First-principles data

1. cubic ScLa₃O₆ (Ia3̄): DFT-HSE06 calculated minimum direct band gap 4.17 eV, calculated electronic band gap Eg with SOC included 3.92 eV